{"compound": "Li2SrSnSe4", "space_group": "I-42m, #121", "method": "PET-MAD-S 1.6 (machine-learned potential)", "volume per atom [Å³ per atom]": 25.6}
{"compound": "chalcopyrite ZnSnP2", "method": "r²SCAN", "median optical excitation energy [eV]": 4.317}
{"compound": "BiAsO4", "space_group": "I41/amd", "method": "EV93", "conduction-band effective mass [m_0]": 1.35}
{"compound": "Ti2MnPt2CoAl2", "space_group": "P-4m2", "method": "HSE06", "calculated band gap Eg [eV]": 0.00}
{"compound": "MnCu4Hg5", "space_group": "P4/mmm, #123", "method": "PBEsol+DMFT", "largest long-lived d-shell local moment in the paramagnetic state [μ_B]": 3.487, "largest instantaneous d-electron local moment [μ_B]": 3.602}
{"compound": "C5H12N2S", "space_group": "P21/c, #14", "method": "r2SCAN+D3(BJ)", "conduction-band effective mass [m_0]": 3.07}
{"compound": "InAl3AsSb3", "space_group": "P3m1, #156", "method": "PBEsol", "remark": "doubtful: the gap is so narrow that the bands may be inverted", "conduction-band effective mass [m_0]": 0.05}
{"compound": "CaAu2GeS2Se2", "space_group": "C2, #5", "system": "ε_biax = -1.2% in the (100) plane", "method": "HSE06+D3", "calculated min. direct gap [eV]": 2.303, "hole eff. mass (directional harmonic avg.) [m_0]": 0.559, "E(ε) − E(0) [meV per atom]": 1.221, "mean in-plane stress σ∥ (positive = tensile) [GPa]": -0.610}
{"compound": "La2YScO6", "space_group": "P21/c, #14", "system": "ε_biax = +1.6% in the (001) plane", "method": "r²SCAN", "calculated min. direct gap [eV]": 4.638}
{"compound": "half-Heusler YNiSb", "method": "AM05+U", "Voigt–Reuss–Hill shear modulus [GPa]": 59.70, "Young's modulus (Voigt–Reuss–Hill average) [GPa]": 149.4, "stiffness matrix element C11 [GPa]": 208.9, "stiffness matrix element C12 [GPa]": 45.65, "stiffness matrix element C44 [GPa]": 48.32, "polycrystalline Poisson's ratio ν (Hill average)": 0.251}
{"compound": "LaPdZn", "space_group": "Pnma, #62", "system": "+2% uniaxial deformation along [001]", "method": "HSE12s", "DOS near EF (about ±0.4 eV) [states/eV per atom]": 0.513}
{"compound": "Ca3Ga2O6", "space_group": "I4/mmm, #139", "system": "+2% [100] uniaxial strain, lateral dimensions fixed", "method": "TASK", "median optical excitation energy [eV]": 10.47}